Simulation summary

the reaction Ru(tmm)(CO)3* → Ru(CO)3* + tmm* on Ru(0001) precovered with 3.8 NH per nm² (1.59 nm² cell, tmm: trimethylenemethane) was studied in r²SCAN+rVV10//rev-vdW-DF2 (remark: the same calculation in rev-vdW-DF2 missed its lab check on clean surfaces' barriers; the barrier may be too high, as the path starts above the reactants' lowest state; DFT didn't follow the whole path; the clean surface's value is doubtful), where its ΔΔE_TS (covered − clean, each vs. gas phase) equals 1.14 eV.